[DFT-r2SCAN] kesterite-type Cu2ZnGeTe4, niobium-for-copper substitution (site 2 of 2), substitution level 1/8: a-axis lattice constant = 6.082 Å, lattice constant c = 12.11 Å, mean dopant–neighbour distance over the 4 closest atoms = 2.689 Å, change in average atomic volume = 2.944 %
[DFT-PBEsol] In3AlAs2Sb2 [P3m1], Se substituting for Sb (site 2 of 2), 1 in 8: theoretical E_LUMO − E_HOMO = 0.000 eV
[DFT (LDA)] Zr3SnSi [Cmmm]: N(E) within ~0.4 eV of EF = 0.768 states/eV per atom
[HSEsol] Y3NiIn5 [P-62m], (10-10) surface, 19.1 Å film: N(E) within ~0.2 eV of EF = 0.371 states/eV per atom
[DFT-r2SCAN] La2Cu2GeSn [P-6m2], (11-20) surface, 6.6 Å film: work function Φ = 3.70 eV
[DFT-r2SCAN] ScFe6Ge4 [R-3m], (0001) surface, 13.1 Å thick film (remark: not the ground state): work function Φ = 5.10 eV
[WC] Ba2Ag3In6 [P-62m], (10-10) surface, 22.3 Å thick film (remark: doubtful): N(E) within ~0.2 eV of EF = 0.424 states/eV per atom
[DFT-HSE06] Au4InSn5 [C2/m], Ag substituting for Au (next to 2 In and 4 Sn), 1 in 20: N(E) within ~0.4 eV of EF = 0.331 states/eV per atom